Relaxed structures from a DFT study of CH2CH2OH adsorbed on Ir(111) precovered with 1.9 hfac per nm²

They can include metastable forms and reference structures, such as a clean host or a free molecule. Learned potentials proposed many of the starting structures, and made any amorphous part.

A slab (C17F18H8Ir150O7), relaxed in rev-vdW-DF2 with the first 100 atoms held:
200
Lattice="13.643 0 0 -6.8215 11.8152 0 0 0 30" pbc="T T F"
Ir 1.364 0.788 6
Ir 4.093 0.788 6
Ir 6.821 0.788 6
Ir 9.55 0.788 6
Ir 12.279 0.788 6
Ir 0 3.151 6
Ir 2.729 3.151 6
Ir 5.457 3.151 6
Ir 8.186 3.151 6
Ir 10.914 3.151 6
Ir -1.364 5.514 6
Ir 1.364 5.514 6
Ir 4.093 5.514 6
Ir 6.822 5.514 6
Ir 9.55 5.514 6
Ir -2.729 7.877 6
Ir 0 7.877 6
Ir 2.729 7.877 6
Ir 5.457 7.877 6
Ir 8.186 7.877 6
Ir -4.093 10.24 6
Ir -1.364 10.24 6
Ir 1.364 10.24 6
Ir 4.093 10.24 6
Ir 6.822 10.24 6
Ir 0 0 8.228
Ir 2.729 0 8.228
Ir 5.457 0 8.228
Ir 8.186 0 8.228
Ir 10.914 0 8.228
Ir -1.364 2.363 8.228
Ir 1.364 2.363 8.228
Ir 4.093 2.363 8.228
Ir 6.822 2.363 8.228
Ir 9.55 2.363 8.228
Ir -2.729 4.726 8.228
Ir 0 4.726 8.228
Ir 2.729 4.726 8.228
Ir 5.457 4.726 8.228
Ir 8.186 4.726 8.228
Ir -4.093 7.089 8.228
Ir -1.364 7.089 8.228
Ir 1.364 7.089 8.228
Ir 4.093 7.089 8.228
Ir 6.821 7.089 8.228
Ir -5.457 9.452 8.228
Ir -2.729 9.452 8.228
Ir 0 9.452 8.228
Ir 2.729 9.452 8.228
Ir 5.457 9.452 8.228
Ir 0 1.575 10.456
Ir 2.729 1.575 10.456
Ir 5.457 1.575 10.456
Ir 8.186 1.575 10.456
Ir 10.914 1.575 10.456
Ir -1.364 3.938 10.456
Ir 1.364 3.938 10.456
Ir 4.093 3.938 10.456
Ir 6.822 3.938 10.456
Ir 9.55 3.938 10.456
Ir -2.729 6.301 10.456
Ir 0 6.301 10.456
Ir 2.729 6.301 10.456
Ir 5.457 6.301 10.456
Ir 8.186 6.301 10.456
Ir -4.093 8.665 10.456
Ir -1.364 8.665 10.456
Ir 1.364 8.665 10.456
Ir 4.093 8.665 10.456
Ir 6.821 8.665 10.456
Ir -5.457 11.027 10.456
Ir -2.729 11.027 10.456
Ir 0 11.027 10.456
Ir 2.729 11.027 10.456
Ir 5.457 11.027 10.456
Ir 1.364 0.788 12.684
Ir 4.093 0.788 12.684
Ir 6.821 0.788 12.684
Ir 9.55 0.788 12.684
Ir 12.279 0.788 12.684
Ir 0 3.151 12.684
Ir 2.729 3.151 12.684
Ir 5.457 3.151 12.684
Ir 8.186 3.151 12.684
Ir 10.914 3.151 12.684
Ir -1.364 5.514 12.684
Ir 1.364 5.514 12.684
Ir 4.093 5.514 12.684
Ir 6.822 5.514 12.684
Ir 9.55 5.514 12.684
Ir -2.729 7.877 12.684
Ir 0 7.877 12.684
Ir 2.729 7.877 12.684
Ir 5.457 7.877 12.684
Ir 8.186 7.877 12.684
Ir -4.093 10.24 12.684
Ir -1.364 10.24 12.684
Ir 1.364 10.24 12.684
Ir 4.093 10.24 12.684
Ir 6.822 10.24 12.684
Ir 0 0.002 14.894
Ir 2.726 0.002 14.877
Ir 5.475 0.003 14.913
Ir 8.173 0.001 14.907
Ir 10.915 0 14.87
Ir -1.365 2.374 14.9
Ir 1.364 2.392 14.906
Ir 4.106 2.354 14.886
Ir 6.836 2.357 14.9
Ir -0.007 4.713 14.898
Ir 2.723 4.724 14.929
Ir 5.482 4.719 14.902
Ir -1.375 7.082 14.866
Ir 1.379 7.081 14.886
Ir 4.095 7.099 14.92
Ir 6.828 7.095 14.907
Ir 9.536 7.083 14.902
Ir 2.735 9.448 14.886
Ir 8.156 9.437 14.91
Ir -2.736 9.455 14.887
Ir 9.557 2.358 14.95
Ir -2.718 4.723 14.961
Ir 8.18 4.744 14.965
Ir -0.033 9.448 14.951
Ir 5.455 9.468 14.985
Ir 4.088 3.934 17.04
Ir 0.013 6.32 17.022
Ir 5.448 6.287 17.048
Ir 1.355 8.656 17.043
Ir 2.715 11.001 17.034
Ir 0.055 1.539 17.105
Ir 10.864 1.539 17.093
Ir 2.737 1.565 17.057
Ir 1.366 3.917 17.122
Ir 9.557 3.926 17.085
Ir 6.794 3.959 17.113
Ir -2.672 6.269 17.075
Ir 2.727 6.304 17.109
Ir -1.375 8.621 17.117
Ir -4.084 8.74 17.103
Ir 6.832 8.678 17.131
Ir -5.435 11.03 17.055
Ir -0.041 11 17.127
Ir -2.747 11.069 17.063
Ir 5.417 11.055 17.122
Ir 5.438 1.59 17.186
Ir 8.178 1.553 17.174
Ir 4.032 8.661 17.203
Ir -1.362 3.921 17.354
Ir 8.205 6.318 17.352
O 11.758 0.675 18.835
O -2.321 7.521 18.794
C -0.738 1.505 19.034
O 6.348 3.553 19.026
C -3.616 8.077 19.023
C 6.15 2.194 19.108
O 6.997 8.32 19.134
O 1.002 4.072 19.151
O 0.265 10.982 19.211
C 7.559 1.536 19.256
C -1.197 2.918 19.264
C -0.335 4.071 19.343
O 2.805 6.344 19.258
C 9.047 6.961 19.25
C 3.839 8.556 19.32
C 7.625 7.157 19.354
H 2.083 5.747 19.58
H 1.725 8.114 19.602
H 4.819 8.23 19.687
H 3.667 9.581 19.685
C 7.597 0.176 19.756
H 11.511 2.996 19.832
H 9.448 6.11 19.809
C 2.721 7.688 19.845
H 8.192 2.204 19.857
F 4.008 2.601 20.106
F 5.639 6.001 20.068
F -0.171 6.332 20.121
F -2.433 9.878 20.063
F 7.008 11.391 20.094
C 0.06 0.914 20.207
C -3.477 9.032 20.219
F 1.291 1.449 20.318
C 5.189 1.971 20.294
C -0.72 5.118 20.393
C 6.901 6.334 20.433
F -4.582 9.762 20.433
F 4.933 0.66 20.508
F -2.049 5.273 20.543
F 7.562 5.213 20.776
F 9.642 0.303 20.938
H 2.796 7.551 20.938
C 1.533 11.71 21.074
F -3.236 8.31 21.35
F -0.597 1.157 21.377
F 5.729 2.47 21.436
F 1.539 10.4 21.375
F 6.797 7.101 21.547
F -0.219 4.729 21.592
F 7.807 0.57 22.101

A slab (C17F18H8Ir150O7), relaxed in rev-vdW-DF2 with the first 100 atoms held:
200
Lattice="13.643 0 0 -6.8215 11.8152 0 0 0 30" pbc="T T F"
Ir 1.364 0.788 6
Ir 4.093 0.788 6
Ir 6.821 0.788 6
Ir 9.55 0.788 6
Ir 12.279 0.788 6
Ir 0 3.151 6
Ir 2.729 3.151 6
Ir 5.457 3.151 6
Ir 8.186 3.151 6
Ir 10.914 3.151 6
Ir -1.364 5.514 6
Ir 1.364 5.514 6
Ir 4.093 5.514 6
Ir 6.822 5.514 6
Ir 9.55 5.514 6
Ir -2.729 7.877 6
Ir 0 7.877 6
Ir 2.729 7.877 6
Ir 5.457 7.877 6
Ir 8.186 7.877 6
Ir -4.093 10.24 6
Ir -1.364 10.24 6
Ir 1.364 10.24 6
Ir 4.093 10.24 6
Ir 6.822 10.24 6
Ir 0 0 8.228
Ir 2.729 0 8.228
Ir 5.457 0 8.228
Ir 8.186 0 8.228
Ir 10.914 0 8.228
Ir -1.364 2.363 8.228
Ir 1.364 2.363 8.228
Ir 4.093 2.363 8.228
Ir 6.822 2.363 8.228
Ir 9.55 2.363 8.228
Ir -2.729 4.726 8.228
Ir 0 4.726 8.228
Ir 2.729 4.726 8.228
Ir 5.457 4.726 8.228
Ir 8.186 4.726 8.228
Ir -4.093 7.089 8.228
Ir -1.364 7.089 8.228
Ir 1.364 7.089 8.228
Ir 4.093 7.089 8.228
Ir 6.821 7.089 8.228
Ir -5.457 9.452 8.228
Ir -2.729 9.452 8.228
Ir 0 9.452 8.228
Ir 2.729 9.452 8.228
Ir 5.457 9.452 8.228
Ir 0 1.575 10.456
Ir 2.729 1.575 10.456
Ir 5.457 1.575 10.456
Ir 8.186 1.575 10.456
Ir 10.914 1.575 10.456
Ir -1.364 3.938 10.456
Ir 1.364 3.938 10.456
Ir 4.093 3.938 10.456
Ir 6.822 3.938 10.456
Ir 9.55 3.938 10.456
Ir -2.729 6.301 10.456
Ir 0 6.301 10.456
Ir 2.729 6.301 10.456
Ir 5.457 6.301 10.456
Ir 8.186 6.301 10.456
Ir -4.093 8.665 10.456
Ir -1.364 8.665 10.456
Ir 1.364 8.665 10.456
Ir 4.093 8.665 10.456
Ir 6.821 8.665 10.456
Ir -5.457 11.027 10.456
Ir -2.729 11.027 10.456
Ir 0 11.027 10.456
Ir 2.729 11.027 10.456
Ir 5.457 11.027 10.456
Ir 1.364 0.788 12.684
Ir 4.093 0.788 12.684
Ir 6.821 0.788 12.684
Ir 9.55 0.788 12.684
Ir 12.279 0.788 12.684
Ir 0 3.151 12.684
Ir 2.729 3.151 12.684
Ir 5.457 3.151 12.684
Ir 8.186 3.151 12.684
Ir 10.914 3.151 12.684
Ir -1.364 5.514 12.684
Ir 1.364 5.514 12.684
Ir 4.093 5.514 12.684
Ir 6.822 5.514 12.684
Ir 9.55 5.514 12.684
Ir -2.729 7.877 12.684
Ir 0 7.877 12.684
Ir 2.729 7.877 12.684
Ir 5.457 7.877 12.684
Ir 8.186 7.877 12.684
Ir -4.093 10.24 12.684
Ir -1.364 10.24 12.684
Ir 1.364 10.24 12.684
Ir 4.093 10.24 12.684
Ir 6.822 10.24 12.684
Ir 2.734 0.002 14.896
Ir 10.907 0.002 14.902
Ir 1.373 2.353 14.901
Ir 4.097 2.352 14.944
Ir 6.816 2.354 14.895
Ir 9.566 2.371 14.943
Ir 12.266 2.369 14.921
Ir -2.717 4.728 14.905
Ir -0.002 4.73 14.901
Ir 2.742 4.715 14.89
Ir 5.45 4.722 14.919
Ir 8.199 4.714 14.911
Ir -4.079 7.085 14.895
Ir -1.362 7.08 14.922
Ir 1.351 7.083 14.91
Ir 4.098 7.096 14.911
Ir 6.812 7.08 14.916
Ir -5.456 9.449 14.88
Ir -2.727 9.459 14.893
Ir -0.004 9.466 14.908
Ir 2.731 9.459 14.901
Ir 5.443 9.46 14.907
Ir -1.366 11.809 14.934
Ir 1.366 11.806 14.93
Ir 6.808 11.813 14.896
Ir 0.023 1.591 17.042
Ir 1.377 3.933 17.04
Ir 2.705 6.297 17.04
Ir 1.351 8.665 17.049
Ir 2.702 1.576 17.114
Ir 8.178 1.594 17.054
Ir 10.937 1.601 17.113
Ir 6.821 3.925 17.062
Ir 9.506 3.96 17.117
Ir 0.008 6.344 17.136
Ir 5.465 6.305 17.124
Ir 8.168 6.334 17.06
Ir -4.102 8.669 17.065
Ir -1.394 8.671 17.073
Ir 4.104 8.663 17.097
Ir 6.838 8.688 17.064
Ir -5.479 10.995 17.053
Ir 5.492 1.565 17.172
Ir -1.329 3.954 17.151
Ir 4.089 3.974 17.193
Ir -2.756 6.3 17.19
Ir -2.758 11.024 17.182
Ir -0.001 11.006 17.155
Ir 2.729 11.005 17.158
Ir 5.47 11.063 17.187
O 2.818 1.005 19.048
C 3.88 0.128 19.093
O 11.34 1.214 19.052
O 9.653 4.496 19.051
C -2.901 5.343 19.112
C 4.745 11.672 19.107
C 5.163 1.015 19.235
C -1.632 4.444 19.231
O 0.182 6.044 19.219
O 3.909 8.649 19.195
C 3.339 10.984 19.243
C 4.177 4.163 19.305
O 5.292 6.292 19.319
O 0.16 11.253 19.259
H 3.199 6.105 19.495
H 5.13 3.725 19.639
H 5.172 7.236 19.575
H 3.344 3.576 19.722
C -0.42 5.062 19.725
C 6.337 0.381 19.783
H 4.878 1.885 19.831
H -1.888 3.53 19.788
C 4.119 5.57 19.82
C 3.35 9.639 19.754
H 2.694 11.64 19.837
F 0.021 0.306 20.167
F 9.378 7.019 20.161
F -4.345 10.323 20.175
C -3.131 6.297 20.302
C -3.175 10.983 20.277
C 5.702 11.419 20.29
F -2.185 10.065 20.393
F 6.031 10.104 20.418
F -2.104 7.165 20.467
F 0.761 3.233 20.641
F 1.385 8.823 20.781
H 4.176 5.613 20.923
F 8.198 1.229 21.002
C 0.261 4.452 20.972
C 6.903 0.856 21.146
C 2.634 9.265 21.069
F 1.28 5.216 21.406
F -3.202 11.684 21.445
F 10.397 5.59 21.455
F 5.117 11.791 21.459
F 6.229 1.913 21.639
F 3.293 8.267 21.698
F 2.536 10.303 21.91
F -0.612 4.287 21.98
F 0.021 11.673 22.045

A slab (C17F18H8Ir150O7), relaxed in rev-vdW-DF2 with the first 100 atoms held:
200
Lattice="13.643 0 0 -6.8215 11.8152 0 0 0 30" pbc="T T F"
Ir 1.364 0.788 6
Ir 4.093 0.788 6
Ir 6.821 0.788 6
Ir 9.55 0.788 6
Ir 12.279 0.788 6
Ir 0 3.151 6
Ir 2.729 3.151 6
Ir 5.457 3.151 6
Ir 8.186 3.151 6
Ir 10.914 3.151 6
Ir -1.364 5.514 6
Ir 1.364 5.514 6
Ir 4.093 5.514 6
Ir 6.822 5.514 6
Ir 9.55 5.514 6
Ir -2.729 7.877 6
Ir 0 7.877 6
Ir 2.729 7.877 6
Ir 5.457 7.877 6
Ir 8.186 7.877 6
Ir -4.093 10.24 6
Ir -1.364 10.24 6
Ir 1.364 10.24 6
Ir 4.093 10.24 6
Ir 6.822 10.24 6
Ir 0 0 8.228
Ir 2.729 0 8.228
Ir 5.457 0 8.228
Ir 8.186 0 8.228
Ir 10.914 0 8.228
Ir -1.364 2.363 8.228
Ir 1.364 2.363 8.228
Ir 4.093 2.363 8.228
Ir 6.822 2.363 8.228
Ir 9.55 2.363 8.228
Ir -2.729 4.726 8.228
Ir 0 4.726 8.228
Ir 2.729 4.726 8.228
Ir 5.457 4.726 8.228
Ir 8.186 4.726 8.228
Ir -4.093 7.089 8.228
Ir -1.364 7.089 8.228
Ir 1.364 7.089 8.228
Ir 4.093 7.089 8.228
Ir 6.821 7.089 8.228
Ir -5.457 9.452 8.228
Ir -2.729 9.452 8.228
Ir 0 9.452 8.228
Ir 2.729 9.452 8.228
Ir 5.457 9.452 8.228
Ir 0 1.575 10.456
Ir 2.729 1.575 10.456
Ir 5.457 1.575 10.456
Ir 8.186 1.575 10.456
Ir 10.914 1.575 10.456
Ir -1.364 3.938 10.456
Ir 1.364 3.938 10.456
Ir 4.093 3.938 10.456
Ir 6.822 3.938 10.456
Ir 9.55 3.938 10.456
Ir -2.729 6.301 10.456
Ir 0 6.301 10.456
Ir 2.729 6.301 10.456
Ir 5.457 6.301 10.456
Ir 8.186 6.301 10.456
Ir -4.093 8.665 10.456
Ir -1.364 8.665 10.456
Ir 1.364 8.665 10.456
Ir 4.093 8.665 10.456
Ir 6.821 8.665 10.456
Ir -5.457 11.027 10.456
Ir -2.729 11.027 10.456
Ir 0 11.027 10.456
Ir 2.729 11.027 10.456
Ir 5.457 11.027 10.456
Ir 1.364 0.788 12.684
Ir 4.093 0.788 12.684
Ir 6.821 0.788 12.684
Ir 9.55 0.788 12.684
Ir 12.279 0.788 12.684
Ir 0 3.151 12.684
Ir 2.729 3.151 12.684
Ir 5.457 3.151 12.684
Ir 8.186 3.151 12.684
Ir 10.914 3.151 12.684
Ir -1.364 5.514 12.684
Ir 1.364 5.514 12.684
Ir 4.093 5.514 12.684
Ir 6.822 5.514 12.684
Ir 9.55 5.514 12.684
Ir -2.729 7.877 12.684
Ir 0 7.877 12.684
Ir 2.729 7.877 12.684
Ir 5.457 7.877 12.684
Ir 8.186 7.877 12.684
Ir -4.093 10.24 12.684
Ir -1.364 10.24 12.684
Ir 1.364 10.24 12.684
Ir 4.093 10.24 12.684
Ir 6.822 10.24 12.684
Ir 0 0.004 14.859
Ir 2.715 0.009 14.924
Ir 5.461 0 14.872
Ir 1.366 2.366 14.904
Ir 4.076 2.357 14.906
Ir 6.827 2.354 14.894
Ir 9.544 2.35 14.902
Ir 12.272 2.364 14.882
Ir -2.722 4.737 14.892
Ir 0.016 4.738 14.934
Ir 2.716 4.725 14.941
Ir 5.453 4.735 14.906
Ir 8.196 4.721 14.874
Ir -4.078 7.101 14.905
Ir -1.364 7.098 14.907
Ir 1.357 7.087 14.949
Ir 4.076 7.088 14.903
Ir 6.81 7.081 14.896
Ir -2.726 9.448 14.905
Ir 0.009 9.437 14.95
Ir 5.438 9.447 14.91
Ir -5.448 9.452 14.912
Ir 1.371 11.812 14.922
Ir 4.098 11.786 14.939
Ir 2.725 9.44 14.964
Ir -1.389 3.904 17.045
Ir 4.137 3.93 17.046
Ir 6.83 8.644 17.027
Ir -0.034 1.611 17.107
Ir 5.465 1.571 17.065
Ir 10.91 1.592 17.052
Ir 1.388 3.927 17.137
Ir 6.848 3.922 17.051
Ir 9.55 3.94 17.069
Ir -0.02 6.262 17.103
Ir 5.514 6.278 17.095
Ir 8.213 6.269 17.055
Ir -4.127 8.644 17.108
Ir -5.47 11.018 17.065
Ir -0.034 11.049 17.07
Ir 2.749 11.038 17.128
Ir -2.701 11.066 17.053
Ir 5.497 11.051 17.113
Ir 8.173 1.593 17.208
Ir -2.727 6.285 17.175
Ir 2.741 6.303 17.157
Ir 4.147 8.628 17.235
Ir -1.4 8.709 17.17
Ir 1.358 8.684 17.155
Ir 2.739 1.57 17.334
O 7.025 11.298 18.84
C 0.353 0.888 19.036
O -0.574 6.132 19.04
O 5.394 6.727 19.035
O 1.688 3.643 19.138
C -1.866 6.623 19.098
C 4.347 7.618 19.14
C 3.03 6.761 19.248
C -1.756 8.172 19.235
O -4.045 8.939 19.192
C 1.814 1.18 19.258
C 8.21 1.501 19.331
C 2.38 2.505 19.315
O 1.32 8.452 19.278
O 2.679 11.285 19.265
H 0.613 11.301 19.626
H 7.277 1.947 19.709
H 9.054 2.118 19.677
C -2.911 8.892 19.727
H 2.925 10.466 19.746
H 2.35 0.4 19.808
H 3.249 5.845 19.812
C 1.903 7.474 19.813
H -0.863 8.415 19.821
C 8.329 0.098 19.863
F 4.316 3.771 19.977
F 11.819 0.893 20.06
F 10.991 4.572 20.077
C -0.538 1.298 20.22
F 5.78 9.251 20.156
C 3.547 2.696 20.296
C -2.597 5.911 20.256
F 4.364 1.62 20.37
F -0.546 2.626 20.421
F 9.773 6.358 20.402
C 4.72 8.464 20.376
F 3.679 9.3 20.775
F -1.688 10.535 20.925
H 8.497 0.087 20.955
C -2.761 9.705 21.034
C 1.419 7.067 21.234
F 1.074 5.772 21.261
F -3.845 10.456 21.285
F -0.081 0.711 21.36
F -1.961 6.127 21.433
F 4.994 7.691 21.44
F 3.052 2.92 21.535
F 0.376 7.817 21.635
F 2.416 7.243 22.131
F -2.55 8.892 22.084

A slab (C17F18H8Ir150O7), relaxed in rev-vdW-DF2 with the first 100 atoms held:
200
Lattice="13.643 0 0 -6.8215 11.8152 0 0 0 30" pbc="T T F"
Ir 1.364 0.788 6
Ir 4.093 0.788 6
Ir 6.821 0.788 6
Ir 9.55 0.788 6
Ir 12.279 0.788 6
Ir 0 3.151 6
Ir 2.729 3.151 6
Ir 5.457 3.151 6
Ir 8.186 3.151 6
Ir 10.914 3.151 6
Ir -1.364 5.514 6
Ir 1.364 5.514 6
Ir 4.093 5.514 6
Ir 6.822 5.514 6
Ir 9.55 5.514 6
Ir -2.729 7.877 6
Ir 0 7.877 6
Ir 2.729 7.877 6
Ir 5.457 7.877 6
Ir 8.186 7.877 6
Ir -4.093 10.24 6
Ir -1.364 10.24 6
Ir 1.364 10.24 6
Ir 4.093 10.24 6
Ir 6.822 10.24 6
Ir 0 0 8.228
Ir 2.729 0 8.228
Ir 5.457 0 8.228
Ir 8.186 0 8.228
Ir 10.914 0 8.228
Ir -1.364 2.363 8.228
Ir 1.364 2.363 8.228
Ir 4.093 2.363 8.228
Ir 6.822 2.363 8.228
Ir 9.55 2.363 8.228
Ir -2.729 4.726 8.228
Ir 0 4.726 8.228
Ir 2.729 4.726 8.228
Ir 5.457 4.726 8.228
Ir 8.186 4.726 8.228
Ir -4.093 7.089 8.228
Ir -1.364 7.089 8.228
Ir 1.364 7.089 8.228
Ir 4.093 7.089 8.228
Ir 6.821 7.089 8.228
Ir -5.457 9.452 8.228
Ir -2.729 9.452 8.228
Ir 0 9.452 8.228
Ir 2.729 9.452 8.228
Ir 5.457 9.452 8.228
Ir 0 1.575 10.456
Ir 2.729 1.575 10.456
Ir 5.457 1.575 10.456
Ir 8.186 1.575 10.456
Ir 10.914 1.575 10.456
Ir -1.364 3.938 10.456
Ir 1.364 3.938 10.456
Ir 4.093 3.938 10.456
Ir 6.822 3.938 10.456
Ir 9.55 3.938 10.456
Ir -2.729 6.301 10.456
Ir 0 6.301 10.456
Ir 2.729 6.301 10.456
Ir 5.457 6.301 10.456
Ir 8.186 6.301 10.456
Ir -4.093 8.665 10.456
Ir -1.364 8.665 10.456
Ir 1.364 8.665 10.456
Ir 4.093 8.665 10.456
Ir 6.821 8.665 10.456
Ir -5.457 11.027 10.456
Ir -2.729 11.027 10.456
Ir 0 11.027 10.456
Ir 2.729 11.027 10.456
Ir 5.457 11.027 10.456
Ir 1.364 0.788 12.684
Ir 4.093 0.788 12.684
Ir 6.821 0.788 12.684
Ir 9.55 0.788 12.684
Ir 12.279 0.788 12.684
Ir 0 3.151 12.684
Ir 2.729 3.151 12.684
Ir 5.457 3.151 12.684
Ir 8.186 3.151 12.684
Ir 10.914 3.151 12.684
Ir -1.364 5.514 12.684
Ir 1.364 5.514 12.684
Ir 4.093 5.514 12.684
Ir 6.822 5.514 12.684
Ir 9.55 5.514 12.684
Ir -2.729 7.877 12.684
Ir 0 7.877 12.684
Ir 2.729 7.877 12.684
Ir 5.457 7.877 12.684
Ir 8.186 7.877 12.684
Ir -4.093 10.24 12.684
Ir -1.364 10.24 12.684
Ir 1.364 10.24 12.684
Ir 4.093 10.24 12.684
Ir 6.822 10.24 12.684
Ir 10.911 0.002 14.906
Ir 1.384 2.348 14.912
Ir 4.08 2.349 14.909
Ir -1.353 2.372 14.891
Ir 6.82 2.357 14.877
Ir 9.565 2.372 14.895
Ir -2.717 4.723 14.921
Ir 0.003 4.734 14.898
Ir 2.736 4.72 14.895
Ir 5.446 4.728 14.91
Ir 8.199 4.723 14.896
Ir -4.08 7.102 14.929
Ir -1.356 7.081 14.937
Ir 1.356 7.099 14.923
Ir 4.091 7.103 14.908
Ir 6.813 7.077 14.913
Ir -5.451 9.449 14.899
Ir -2.735 9.45 14.933
Ir 5.439 9.447 14.906
Ir 0.007 9.455 14.927
Ir 2.716 9.467 14.905
Ir -4.094 11.799 14.909
Ir -1.369 11.793 14.931
Ir 1.362 11.806 14.899
Ir 6.824 11.809 14.901
Ir 5.494 1.592 17.042
Ir 8.192 1.602 17.037
Ir 1.378 3.919 17.049
Ir 6.835 3.922 17.047
Ir 2.715 6.269 17.032
Ir 8.168 6.306 17.048
Ir 6.81 8.665 17.044
Ir -0.014 1.582 17.059
Ir 2.741 1.601 17.115
Ir 10.942 1.588 17.07
Ir 9.544 3.925 17.13
Ir 0.018 6.31 17.124
Ir 5.462 6.294 17.137
Ir -4.078 8.65 17.14
Ir -1.355 8.68 17.087
Ir 4.11 8.652 17.098
Ir -5.503 11.01 17.142
Ir -0.021 11.02 17.131
Ir 5.457 11.044 17.062
Ir -1.34 3.94 17.19
Ir 4.118 3.941 17.178
Ir -2.755 6.28 17.169
Ir 1.41 8.67 17.211
Ir -2.745 11.052 17.221
Ir 2.745 11.079 17.153
O 3.063 1.207 19.055
C -1.178 4.877 19.105
O -0.118 5.748 19.054
O 3.612 8.497 19.072
C 2.328 9.038 19.135
C -3.559 11.661 19.136
O 9.4 4.127 19.212
C -2.475 5.761 19.248
O -4.436 8.664 19.245
C 2.519 10.566 19.236
C -4.971 11.019 19.218
O 0.232 11.325 19.191
C 4.416 3.972 19.279
O 5.214 6.29 19.306
H 5.411 3.561 19.524
H 4.83 7.187 19.491
C 1.414 11.395 19.634
H 3.664 3.292 19.706
H 3.23 5.726 19.67
C -5.069 9.661 19.694
C 10.015 5.065 19.78
H -2.218 6.648 19.843
H 3.439 10.793 19.788
H -5.633 11.697 19.769
C 4.242 5.337 19.866
F 0.289 3.313 20.185
C -0.92 3.912 20.283
F 11.786 2.939 20.373
C 1.611 8.462 20.375
F 0.293 8.745 20.389
F -2.154 10.173 20.419
C -2.731 11.394 20.418
F 7.718 1.755 20.479
F 1.754 7.127 20.478
F 6.823 8.291 20.543
F 5.036 0.512 20.607
C 8.429 0.641 20.745
F 9.725 0.991 20.878
C 7.633 9.324 20.877
H 4.425 5.34 20.957
F 8.112 5.72 21.028
C 9.421 5.41 21.167
F 6.848 10.365 21.218
F -0.938 4.593 21.459
F 2.149 9.002 21.51
F -3.551 11.439 21.514
F -3.599 6.452 21.741
F 8.002 0.138 21.923
F 9.516 4.346 21.988
F 8.352 8.959 21.953
